Calculated properties

- tetragonal Ag₂MgBr₄ [I4̄2m, #121]: r²SCAN+rVV10 conduction-band effective mass 0.32 m₀